Calculated properties

## barium strontium ruthenium hydride (BaSrRuH₆) [F4̄3m]
r2SCAN results
volumetric mass density: 4.59 g/cm^3
ΔE vs. competing phases: 14 meV atom⁻¹
crystal binding energy relative to isolated atoms: 3.35 eV per atom

## ordered PbTe₀.₂S₀.₈ [I4/m]
r2SCAN results
volumetric mass density: 7.56 g/cm^3
ΔE vs. competing phases: 36 meV atom⁻¹
crystal binding energy relative to isolated atoms: 3.41 eV per atom

## ScTaMn3Co [P213]
r2SCAN results
volumetric mass density: 8.32 g/cm^3
ΔE vs. competing phases: 85 meV atom⁻¹
crystal binding energy relative to isolated atoms: 4.50 eV per atom
total density of states (TDOS) at EF: 0.32 per eV per atom

## KNaSb₂Se₄ [P2/c]
r2SCAN+rVV10 results
volumetric mass density: 4.41 g/cm^3
ΔE vs. competing phases: 7 meV atom⁻¹
crystal binding energy relative to isolated atoms: 3.08 eV per atom